Computed values

compound  system  theory  remark  result
Sn_5/C54-TiSi2(001) (bare)  lowest-energy flat-lying configuration  r2SCAN+rVV10  the thin slab distorts; the surface is metastable, as it has a lower form  shortest Sn-Sn distance in the cluster 2.98 angstrom; shortest interatomic distance to Si in the surface 2.60 angstrom; Bader charge transfer from the cluster to the support (positive when the cluster loses electrons) -0.19 e; cluster-projected net spin moment, Hirshfeld scheme 0.0 μ_B; metal–support adhesion energy of the whole cluster, with the free cluster held in its adsorbed shape (positive if bound) 12.63 eV
Sn_3 cluster on α-cristobalite SiO2(101) (2.4 OSiMe3/nm², 2.4 OH/nm²)  energetically preferred 3D or upright adsorption geometry  r2SCAN+rVV10  may include a change of the surface itself; an atom lies within the surface  shortest Sn-Sn distance in the cluster 2.76 angstrom; shortest interatomic distance to H in the surface 3.05 angstrom; Bader charge transfer from the cluster to the support (positive when the cluster loses electrons) 0.13 e; cluster-projected net spin moment, Hirshfeld scheme 0.0 μ_B; metal–support adhesion energy of the whole cluster, with the free cluster held in its adsorbed shape (positive if bound) 0.42 eV
2-atom Sn cluster on TiN(111) capped by 1 ML O occupying the N sites of the following layer  energetically preferred 3D or upright adsorption geometry  r2SCAN+rVV10  the heaped form may be barely stable, or a saddle; an idealized termination  shortest Sn-Sn distance in the cluster 2.80 angstrom; shortest interatomic distance to O in the surface 2.15 angstrom; Bader charge transfer from the cluster to the support (positive when the cluster loses electrons) 1.39 e; cluster-projected net spin moment, Hirshfeld scheme 1.9 μ_B; metal–support adhesion energy of the whole cluster, with the free cluster held in its adsorbed shape (positive if bound) 1.32 eV
a 4-atom Sn cluster on a free monolayer of MoS2, with one top S in 16 missing  lowest flat-lying form  r2SCAN+rVV10  the flat form isn't level  shortest Sn-Sn distance in the cluster 2.92 angstrom; shortest interatomic distance to S in the surface 2.64 angstrom; Bader charge transfer from the cluster to the support (positive when the cluster loses electrons) 1.00 e; cluster-projected net spin moment, Hirshfeld scheme 0.0 μ_B; metal–support adhesion energy of the whole cluster, with the free cluster held in its adsorbed shape (positive if bound) 3.70 eV
2-atom Sn cluster on clean Ge(100), p(2×2) asymmetric-dimer reconstruction  lowest-energy flat-lying configuration  r2SCAN+rVV10  -  shortest Sn-Sn distance in the cluster 3.02 angstrom; shortest interatomic distance to Ge in the surface 2.71 angstrom; Bader charge transfer from the cluster to the support (positive when the cluster loses electrons) 0.51 e; cluster-projected net spin moment, Hirshfeld scheme 0.0 μ_B; metal–support adhesion energy of the whole cluster, with the free cluster held in its adsorbed shape (positive if bound) 4.72 eV
cluster of 6 tin atoms on an octahedrally coordinated (1T) SnS2 monolayer  energetically preferred 3D or upright adsorption geometry  r2SCAN+rVV10  -  shortest Sn-Sn distance in the cluster 2.97 angstrom; shortest interatomic distance to S in the surface 2.60 angstrom; Bader charge transfer from the cluster to the support (positive when the cluster loses electrons) 1.49 e; cluster-projected net spin moment, Hirshfeld scheme 0.0 μ_B; metal–support adhesion energy of the whole cluster, with the free cluster held in its adsorbed shape (positive if bound) 2.72 eV